Calculated properties

compound, symmetry, system, method, remark, result
gas-phase dissociation AsMe2(NiPr2)⁺ → AsMe2⁺ + NiPr2, -, -, ωB97M-V//ωB97X-D3(BJ), not checked against measurements; the ion is at best metastable, dissociation energy D_0 2.99 eV
alpha-quartz silica, P3_221, "Hf(Si)-Hf(Si) pair, charge -1, spin 1/2, about C1 symmetry, nucleus: O with 2 Si at 1.61 to 1.62 Å, 3.57 Å from the atom with the most spin", r²SCAN on HSE06 geometries, -, nuclear quadrupole coupling constant of ¹⁷O -5.01 MHz; spin density integrated over the atom's Voronoi cell 0.031 electrons
B on Si's site near the interface of pseudomorphic Si0.75Ge0.25 on Si(001), -, 0.7 Å into the Si from interface 1, TASK, one site in one model; shallow levels aren't counted, stable charge state across the Si0.75Ge0.25 band gap -1 e
ordered AlSb0.125As0.875, F-43m, "Co(i), alloy with an ordered atomic arrangement", r2SCAN meta-GGA, a lower state may be missing, "unpaired electron number in the q = +1 state 2; Co site-projected magnetic moment inside the PAW augmentation sphere, defect charge +1 1.80 μB"
amorphous In-Zn mixed oxide with a molar In-to-Zn ratio of 5:1, -, hydroxyl's H at an O vacancy holding two H (charge +2), LAK on r²SCAN geometries, "such values missed their lab check, which had only other elements; a learned potential made the glass; some sites include a lasting rearrangement of the glass", "absolute ²H quadrupole coupling constant C_Q, averaged over 7 sites 0.240 MHz; ²H C_Q magnitude (min. of 7 sites) 0.149 MHz; max. absolute ²H QCC (C_Q, 7 sites) 0.298 MHz; 1σ scatter of absolute ²H C_Q values over 7 sites 0.056 MHz"
"Na-In codoped zincblende ZnO with 25% and 25% of the cations replaced, respectively", -, "0 GPa, Zn24Na12In12O48 quasirandom supercell, single configuration", r²SCAN+rVV10, -, cell volume normalized per cation site 26.83 Å^3
F on O's site in amorphous InGaZnO4, -, "at an O site originally bonded to Ga at 1.90 Å, Zn at 2.13 Å, In at 2.18 Å, In at 2.25 Å, Fermi level at the conduction band minimum, against ½F2 and ½O2", DD-PBE0, a learned potential made the glass; not checked against measurements; one site in one model, formation energy in charge state +1 -0.38 eV
diamond cubic silicon, -, "Pt(Si)-Li(i) pair, charge 0, spin 1/2, about C1 symmetry, nucleus: Pt with 4 Si at 2.34 to 2.36 Å and 1 Li at 2.50 Å, part of the defect and with the most spin", HSE06 hybrid DFT, the ground state is unsure, spin density integrated over the atom's Voronoi cell 0.238 electrons; PAW-sphere s spin population of the atom -0.001 electrons; atomic p spin population ρ_p (PAW sphere) 0.025 electrons; d contribution to the site's PAW-sphere spin magnetisation 0.091 electrons
one Cd atom on free-standing monolayer 1H-MoSe2 with a vacancy of one Mo and three of its Se neighbours (cut from the upper face), -, -, HSE06+rVV10 on r²SCAN+rVV10 geometries, the same calculation in r2SCAN+rVV10 missed its lab check, "binding strength at the deepest site, measured from the isolated atom (positive if bound) 1.48 eV; penetration transition-state energy vs. free atom -1.23 eV; energy at the most stable site relative to an adatom on the pristine sheet -1.22 eV; relative energy of the pass-through transition state (zero: adatom on pristine sheet) -0.97 eV"
otherwise unpassivated AlN(10-10) surface, -, "reaction SiH4(g) + NH2* → NH(SiH3)* + H2(g) (exchange with a surface group; the two bonds swap partners) at a surface Al atom, neighbouring N atom carrying H, lateral cell area 1.23 nm²", transition-state theory on HSE06-D3(BJ)//r²SCAN+rVV10, not checked against measurements; other bonds change too, "common logarithm of the barrier-crossing frequency per free site, in s⁻¹, from the gas at 1 Torr and 1100 °C -1.2; common logarithm of the barrier-crossing frequency per free site, in s⁻¹, from the gas at 1 Torr and 1350 °C -0.7; common logarithm of the barrier-crossing frequency per free site, in s⁻¹, from the gas at 1 Torr and 1600 °C -0.2; log10 of the rate coefficient in s⁻¹ for crossing the barrier out of the adsorbed state at 1100 °C 7.5; log10 of the rate coefficient in s⁻¹ for crossing the barrier out of the adsorbed state at 1350 °C 8.4; log10 of the rate coefficient in s⁻¹ for crossing the barrier out of the adsorbed state at 1600 °C 9.0"
perovskite (CaTiO3)_8 cell with In occupying 1 and Ta occupying 1 of the Ti positions, -, "most stable configuration found, fully relaxed, P1 symmetry, pseudocubic a ≤ b ≤ c", PBEsol on r²SCAN+rVV10 geometries, not checked against measurements, average a-axis dynamical effective charge of oxygen -2.91 e; ⟨Z*_bb⟩ of O -2.89 e; mean Born effective charge Z*_cc of O -2.85 e
(111) face of TiN with NH filling all positions of the missing next nitrogen layer, -, "C atom (in C4H12NSi; bonded to 3 H and C; one of 2 alike) of the adsorbed product of the step N-H* + SiH2(NEt2)2 → N-SiH2(NEt2)* + HNEt2, adsorbate coverage of 1.08 per nm²", PBEsol ΔSCF on r²SCAN+rVV10 geometries, "not checked against measurements; an idealized termination; the product may have lower forms; the hole is probably overscreened in this small cell; a charge-transfer final state, so the main line may lie higher", "core-level C 1s binding-energy shift (relative to C bonded to 3 H and C in gaseous SiH2(NEt2)2, after adding the adsorbate-free surface's work function) -1.40 eV"
gas-phase dissociative ionization e⁻ + Nb(NtBu)Cl → NbCl⁺ + NtBu + 2 e⁻, -, -, CCSD(T)//ωB97X-D3(BJ), not checked against measurements; some of this molecule's thresholds have a large triples correction, thermodynamic threshold energy at 0 K 12.90 eV
N on Si's site with added H near the interface of SiO2 on Si0.75Ge0.25(001) strained to Si, -, "d_int = 8.1 Å (in Si0.75Ge0.25, from interface #1)", r2SCAN meta-GGA, one site in one model; one charge is only metastable; the passivant doesn't stay bonded at the defect; the same calculation in HSE06 missed its lab check, "E(+1/0) − E_V, with E_V of Si0.75Ge0.25 -0.58 eV"
HfO2/SiO2 bilayer on (001)-oriented Si0.75Ge0.25 epitaxially strained to the Si lattice, -, "Si atom (bonded to 1 H at 1.55 Å, 2 Si at 2.36 to 2.38 Å and 1 P at 2.37 Å; bonded to the added H and P; 1.3 Å into the Si0.75Ge0.25 from the Si0.75Ge0.25/SiO2 interface at the channel's upper face) at P on Si's site with added H (charge 0; 1.9 Å into the Si0.75Ge0.25 from the Si0.75Ge0.25/SiO2 interface at the channel's upper face) in a stack", HSE06 hybrid DFT, one small model of the interface; the alloy is an ordered stand-in, "silicon partial atomic charge (IAO scheme, ground state) 0.03 e"
CoSi2 (cobalt disilicide), Fm-3m, "cleavage along a (111) plane doped with Cr at Co sites, fluorite-type, 2.05 Cr/nm² (1 per 4 in-plane primitive cells), charge-neutral cell, cleaved between planes 1.53 Å apart, Si-terminated on both sides, Cr in the bulk before cleavage", r2SCAN meta-GGA, -, Cr Bader charge 0.15 e; minimum Cr-Si distance 2.393 Å; atomic magnetic moment of chromium 1.83 μB; out-of-plane expansion at the sheet 0.07 Å
cubic yttrium oxide, Ia-3, "F(O)-N(O) pair, charge -1, spin 1/2, about C1 symmetry, nucleus: O with 4 Y at 2.21 to 2.29 Å, 2.25 Å from the atom with the most spin", PBEsol on HSE06 geometries, this charge is never the stable one, ¹⁷O hyperfine coupling (A_xx + A_yy + A_zz)/3 -12.4 MHz; A_dip(¹⁷O) (A∥ = A_iso + 2A_dip) -3.02 MHz; spin density integrated over the atom's Voronoi cell 0.060 electrons
corundum (alumina), -, "Os(Al), charge 0, spin 1/2, about C3 symmetry, nucleus: Al with 6 O at 1.85 to 1.97 Å, 2.81 Å from the atom with the most spin, mean of 3 alike", HSE06 hybrid DFT, the isotropic part lacks core polarization, ²⁷Al isotropic hyperfine coupling constant 4.90 MHz; b(²⁷Al) = (A_∥ − A_iso)/2 0.70 MHz
amorphous phase of GeSe, -, "reaction Ge-Se + NH3 → Ge-NH2 + H-Se of one molecule with one Ge-Se bond, attack on the Ge of an GeSe2 unit at one 2.5 Å bond chosen for a low saddle point, leaving Se shared by 2 Ge with a bridging angle of 93°", PBE0-D3(BJ) on r²SCAN+rVV10 geometries, the same calculation in r2SCAN+rVV10 missed its lab check on reaction energies; a learned potential made the glass; the attacked bond doesn't fully break, "reaction energy ΔE referenced to the isolated molecule and the bare glass, negative if favorable 1.07 eV"
the reaction Ru(chd)(CO)3* → Ru(cyclo[CH2CHCHCHCHCH])(CO)3* + H* on Al-terminated RuAl(100) precovered with 22.3 Ru per nm², -, "1.61 nm² cell, chd: 1,3-cyclohexadiene", harmonic transition-state theory on rev-vdW-DF2, "this method missed its lab check on clean surfaces' barriers; the surface itself rearranges; the layer rearranges into a higher form than its reference, and a lower one may exist; an adsorbate's ring lies on the surface, and has nearly left its metal; it may split as it lands; the program warned about an electronic state; the search may have missed a lower arrangement of the layer; may be too fast, as any rise to the separated fragments isn't counted; further bonds break past the saddle", log10 k_fwd (s⁻¹) at 200 °C 11.9; log10 k_fwd (s⁻¹) at 300 °C 12.0; log10 k_fwd (s⁻¹) at 400 °C 12.1
the reaction SiH3SiH2SiH2* → SiH2SiH2* + SiH3* on Mo/Si-terminated tetragonal MoSi2(110), -, -, harmonic transition-state theory on RPBE//rev-vdW-DF2, -, "300 °C reverse rate constant per site at unit coverages, log10(k/s⁻¹) 10.3"
V_O in amorphous Ga-Zn-O (Ga:Zn = 1:1 at. ratio), -, "structure 1, 162 atoms per cell", HSE06 + transition-state theory with r²SCAN prefactors, a learned potential made the glass; not checked against measurements, "common logarithm of the pre-exponential diffusion constant D₀ in cm² s⁻¹, charge state +2, 100 to 400 °C -0.5"
Al7BN8, Cm, "Li on B's site, an ordered alloy, in the growth that favours it most, with chemical potentials relative to the elements of -0.66 eV for Li and -1.72 eV for B", r²SCAN with HSE06 band edges + a polaron self-interaction correction, the host itself is unstable; the chemical potentials are unsure; not converged with the cell's size; not checked against measurements, formation energy at the VBM for charge state -1 2.68 eV
polar orthorhombic (Pca21) ZrO2, -, "lattice-matched to the polar phase's (011) plane under -2% biaxial strain, in its own preferred orientation by energy", DFT-LDA, not checked against measurements, energy relative to the polar o-phase (Pca2_1) film 0.0 meV per formula unit
substitutional point defect Ru_B in an unsupported h-BN monolayer, -, -, dielectric-dependent range-separated hybrid r²SCAN, such values missed their lab check, (+1/0) donor level above the valence band 1.68 eV; absolute (+1/0) transition level (vacuum level = 0) -6.17 eV; (0/−1) acceptor level above the valence band 5.26 eV; absolute (0/-1) transition level (vacuum level = 0) -2.59 eV
the reaction Mo((CH3)3CN)2(N(CH3)2)2* → Mo((CH3)3CN)(N(CH3)2)2* + (CH3)3CN* on Mo(110) precovered with 11.4 Si per nm², -, 1.75 nm² cell, harmonic transition-state theory on rev-vdW-DF2, "this method missed its lab check on clean surfaces' barriers; the surface itself rearranges; may be too fast, as any rise to the separated fragments isn't counted", "log10 k_fwd (s⁻¹) at 200 °C 4.2; log10 k_fwd (s⁻¹) at 300 °C 5.8; log10 k_fwd (s⁻¹) at 400 °C 6.9; log10 γ at 300 °C, γ = reaction probability per gas-surface collision 0.0"
an O vacancy near the interface of amorphous HfO2 on amorphous SiO2, -, "1.3 Å into the amorphous HfO2 from interface 2, total charge 0, reaction: the O vacancy + H2 → 2 H on its cations", HISS + transition-state theory with a kT/h prefactor, one path at one site in one model; not checked against measurements, log10 of the ZPE-corrected forward rate constant in s⁻¹ at 125 °C 10.9; log10 of the ZPE-corrected forward rate constant in s⁻¹ at 400 °C 11.9; zero-point-corrected log10 of the reverse reaction rate in s⁻¹ at 125 °C -19.7; zero-point-corrected log10 of the reverse reaction rate in s⁻¹ at 400 °C -6.2
an extra Al atom in amorphous HfAl2O5, -, "charge +3, Fermi level at mid-gap, mean over cells' lowest sites", r2SCAN meta-GGA, not checked against measurements; a learned potential made the glass; the glass settled further in some cells, E_sol vs. bulk Al -3.25 eV; solution energy relative to a free Al atom -6.84 eV
gas-phase dissociative ionization e⁻ + Ti(MeCp)H3 → TiH3⁺ (rearranged) + MeCp + 2 e⁻, -, -, PBE0-D3(BJ)//ωB97X-D3(BJ), not checked against measurements, thermodynamic threshold energy at 0 K 10.90 eV
the reaction HCHO* → CH2* + O* on Rh(111) precovered with 2.5 Me-amd per nm², -, "1.57 nm² cell, Me-amd: N,N'-dimethylacetamidinate", RPBE//rev-vdW-DF2, the clean surface's cell may differ in width, "transition-state energy relative to that on the clean surface, both referenced to the gas phase 0.19 eV"
the reaction Si3H8* → SiH3SiH2SiH2* + H* on Si-terminated tetragonal WSi2(112) precovered with 6.4 Br per nm², -, 1.24 nm² cell, harmonic transition-state theory on rev-vdW-DF2, "this method missed its lab check on clean surfaces' barriers; the surface itself rearranges; the layer has a lower arrangement that the search missed; the layer rearranges into a higher form than its reference, and a lower one may exist; the saddle is mainly another motion than the bond's breaking", log10 k_fwd (s⁻¹) at 200 °C 0.0; log10 k_fwd (s⁻¹) at 300 °C 2.0; log10 k_fwd (s⁻¹) at 400 °C 3.4
2H-MoS2, P63/mmc, "C on S's site next to Re on Mo's site, 2H polytype, at the measured lattice, charge -1, Cs symmetry, atom: the defect's C, with 1 Re and 2 Mo as neighbours", r2SCAN meta-GGA, -, Einstein frequency along the stiffest axis (all other atoms fixed) 619 cm-1; second-highest vibrational wavenumber from the single-atom partial Hessian (all other atoms frozen) 585 cm-1; lowest vibrational wavenumber from the single-atom partial Hessian (all other atoms frozen) 563 cm-1